- near-interface V_O plus H for Al2O3 on As-terminated GaAs(001), a-Al2O3, 1.8 Å from interface 1 = upper As-terminated GaAs(001) surface in contact with Al2O3: TASK (remark: one site in one model; one charge is only metastable; its depth differs with its charge; the same calculation in HSE06 missed its lab check) energy of the 0/-1 transition level relative to the valence-band edge of GaAs -1.05 eV
- O vacancy close to the GaAs(110)/HfO2 interface, 0.8 Å into the amorphous HfO2 from interface 1, the upper (110) face of GaAs against HfO2, at a site bonded to 1 Ga + 2 Hf: HSE06 (remark: one site in one model; one charge is only metastable; a lower structure may be missing; this method missed its lab check) energy of the +2/+1 transition level relative to the valence-band edge of GaAs -0.16 eV, trap level (+2/+1) below EC of GaAs 1.41 eV, ε(+2/+1) − E_VBM, a-HfO2 3.32 eV, separation between the amorphous HfO2 conduction-band edge and the +2/+1 trap level, EC − Et 2.24 eV, energy of the +2/0 transition level relative to the valence-band edge of GaAs -0.22 eV, trap level (+2/0) below EC of GaAs 1.47 eV